1. ordered W0.5Mo0.5Te2 in P-6m2: rVV10 lowest zone-center optical phonon frequency (negative if imaginary) 21.97 cm⁻¹
2. WVC2 in Pmm2, +2% biaxial strain in the (001) plane: MACE-MPA-0 (machine-learned potential) volume 10.1 Å^3/atom